r2SCAN+rVV10 run on Fe2/Mo(110), lowest-energy flat-lying configuration finished: shortest Fe-Fe distance within the cluster = 2.59 Å, shortest distance to a surface Mo atom = 2.40 Å, net Bader charge on the cluster = -0.11 e, net Hirshfeld spin moment on the cluster = 6.2 μB, adhesion energy against the free cluster frozen in this shape (positive if bound) = 7.14 eV
r2SCAN+rVV10 run on Fe_3 cluster on monolayer WS2, lowest-energy flat-lying configuration (remark: the flat form isn't level) finished: shortest Fe-Fe distance within the cluster = 2.32 Å, shortest distance to a surface S atom = 2.11 Å, net Bader charge on the cluster = 1.23 e, net Hirshfeld spin moment on the cluster = 8.3 μB, adhesion energy against the free cluster frozen in this shape (positive if bound) = 2.63 eV
r2SCAN+rVV10 run on Fe_6 on fully CH3-terminated Si(111) (one CH3 on each top Si atom), lowest-energy flat-lying configuration (remark: may include a change of the surface itself; an atom lies within the surface; the lowest form lies wholly beneath the top layer; the flat form may be barely stable, or a saddle; its magnetic state differs between methods; the flat form isn't level) finished: shortest Fe-Fe distance within the cluster = 2.39 Å, shortest distance to a surface Si atom = 2.25 Å, net Hirshfeld spin moment on the cluster = 10.9 μB, adhesion energy against the free cluster frozen in this shape (positive if bound) = 13.64 eV
r2SCAN+rVV10 run on 4-atom Fe cluster on α-cristobalite SiO2(101) at 4.9 F nm⁻², lowest-energy flat-lying configuration finished: shortest Fe-Fe distance within the cluster = 2.22 Å, shortest distance to a surface F atom = 2.43 Å, net Bader charge on the cluster = 0.15 e, net Hirshfeld spin moment on the cluster = 13.9 μB, adhesion energy against the free cluster frozen in this shape (positive if bound) = 0.52 eV